First-principles data

Task: estimate the r²SCAN result for barium triselenide [Cmcm].
Answer: transverse speed of sound in a polycrystal 1.372 km/s and elastic Debye temperature 140.7 K

Q: What does GGA-PBEsol give for Co1 Mn3 Sn8 [P422] (remark: doubtful)?
A: The transverse speed of sound in a polycrystal is 2.579 km/s and the elastic Debye temperature is 321.8 K.

Task: estimate the SevenNet-l3i5 (machine-learned potential) result for Al2 As1 Bi3 In2 [Pmm2].
Answer: transverse speed of sound in a polycrystal 1.368 km/s and elastic Debye temperature 141.1 K

Task: estimate the GGA-PBEsol result for Al1 F4 Ga2 In1 O4 [Amm2].
Answer: transverse speed of sound in a polycrystal 3.200 km/s and elastic Debye temperature 464.6 K

Q: What does GGA-PBEsol give for Hg1 Mg1 S3 Zn1 [Cm]?
A: The transverse speed of sound in a polycrystal is 2.036 km/s, the elastic Debye temperature is 242.4 K and the hole mass (harmonic mean over directions) is 0.372 m_e.

Q: What does GGA-PBEsol give for Co4 Pd5 [I4/mmm]?
A: The transverse speed of sound in a polycrystal is 2.812 km/s and the elastic Debye temperature is 398.9 K.

Q: What does GGA-PBEsol give for Cl3 Cs1 I1 K1 Pd1 [Pm]?
A: The transverse speed of sound in a polycrystal is 1.322 km/s and the elastic Debye temperature is 134.6 K.

Q: What does GGA-PBEsol give for Fr2AgAu5S4 [P-1]?
A: The transverse speed of sound in a polycrystal is 0.856 km/s and the elastic Debye temperature is 91.91 K.

Q: What does GGA-PBEsol give for Hf1 N3 Na1 Zr1 [C2/m]?
A: The transverse speed of sound in a polycrystal is 3.482 km/s and the elastic Debye temperature is 494.1 K.

Q: What does GGA-PBEsol give for BeHgS2 [R3m]?
A: The transverse speed of sound in a polycrystal is 2.207 km/s and the elastic Debye temperature is 274.4 K.

Q: What does GGA-PBEsol give for Au1 Ba2 Li1 O4 [P4/mmm]?
A: The transverse speed of sound in a polycrystal is 2.330 km/s and the elastic Debye temperature is 310.4 K.

Task: estimate the MACE-MPA-0 (machine-learned potential) result for Cu1 Li1 Mg1 S4 Sn1 [I-4].
Answer: transverse speed of sound in a polycrystal 2.479 km/s and elastic Debye temperature 296.0 K

Q: What does MACE-MPA-0+D3(BJ) (machine-learned potential) give for Hg6 S1 Se5 [C2]?
A: The transverse speed of sound in a polycrystal is 1.211 km/s and the elastic Debye temperature is 136.2 K.

Task: estimate the GGA-PBEsol result for O12 Sc1 W1 Y5 [P1].
Answer: transverse speed of sound in a polycrystal 3.504 km/s and elastic Debye temperature 496.0 K

Task: estimate the PET-MAD-S 1.6 (machine-learned potential) result for La4Zr4Bi3Pb [I4mm].
Answer: transverse speed of sound in a polycrystal 1.764 km/s and elastic Debye temperature 190.3 K

Task: estimate the GGA-PBEsol result for Ca1 O7 Ti2 Zr1 [C2].
Answer: transverse speed of sound in a polycrystal 3.186 km/s and elastic Debye temperature 444.1 K

Q: What does HISS give for Pt1 W1 [Pmma]?
A: The transverse speed of sound in a polycrystal is 2.988 km/s and the elastic Debye temperature is 401.9 K.

Q: What does GGA-PBEsol give for InGaB2Sb4 [Amm2]?
A: The transverse speed of sound in a polycrystal is 2.348 km/s and the elastic Debye temperature is 269.9 K.

Q: What does GGA-PBEsol give for Cr1 Hf2 Mn3 [R-3m]?
A: The transverse speed of sound in a polycrystal is 2.420 km/s and the elastic Debye temperature is 337.7 K.

Task: estimate the MACE-MPA-0 (machine-learned potential) result for NaK2TlBr4 [Cmmm].
Answer: transverse speed of sound in a polycrystal 1.440 km/s and elastic Debye temperature 145.8 K

Q: What does PET-OMAD-S (machine-learned potential) give for Na8 S1 Se3 [Pm-3m]?
A: The transverse speed of sound in a polycrystal is 2.438 km/s and the elastic Debye temperature is 275.2 K.

Task: estimate the GGA-PBEsol result for Pd1 Se2 Te3 [P2/m].
Answer: transverse speed of sound in a polycrystal 1.707 km/s and elastic Debye temperature 192.3 K

Task: estimate the PET-MAD-S 1.6 (machine-learned potential) result for As2 Be1 Cs1 K2 Rb1 [R3m].
Answer: transverse speed of sound in a polycrystal 1.400 km/s and elastic Debye temperature 139.7 K

Q: What does MACE-MPA-0+D3(BJ) (machine-learned potential) give for Ag2 La1 Te4 Y1 [P21]?
A: The transverse speed of sound in a polycrystal is 1.765 km/s and the elastic Debye temperature is 188.9 K.

Task: estimate the SevenNet-l3i5 (machine-learned potential) result for As2 Mg2 P1 Sb1 Si2 [C2].
Answer: transverse speed of sound in a polycrystal 2.362 km/s and elastic Debye temperature 271.1 K

Task: estimate the MACE-MPA-0 (machine-learned potential) result for Al3 Ga1 Mn2 Ti2 [I4mm].
Answer: transverse speed of sound in a polycrystal 3.724 km/s and elastic Debye temperature 502.1 K

Q: What does GGA-PBEsol give for Al3 B4 N7 [R3m]?
A: The transverse speed of sound in a polycrystal is 6.920 km/s and the elastic Debye temperature is 1151 K.

Task: estimate the GGA-PBEsol result for Be1 Te2 Zn1 [Cm].
Answer: transverse speed of sound in a polycrystal 2.375 km/s and elastic Debye temperature 269.5 K

Task: estimate the HSE06 result for Cl5 Cu1 Fr2 [P4/mmm].
Answer: transverse speed of sound in a polycrystal 1.237 km/s and elastic Debye temperature 124.4 K

Q: What does r²SCAN give for BaAu2SnS2Se2 [C2]?
A: The transverse speed of sound in a polycrystal is 1.268 km/s and the elastic Debye temperature is 139.1 K.

Task: estimate the PET-OMat-S (machine-learned potential) result for Ag1 Al6 Cu1 Ni4 [C2/m].
Answer: transverse speed of sound in a polycrystal 3.036 km/s and elastic Debye temperature 431.7 K

Task: estimate the GGA-PBEsol result for In1 La2 N1 Y1 [P4/mmm].
Answer: transverse speed of sound in a polycrystal 2.729 km/s and elastic Debye temperature 309.6 K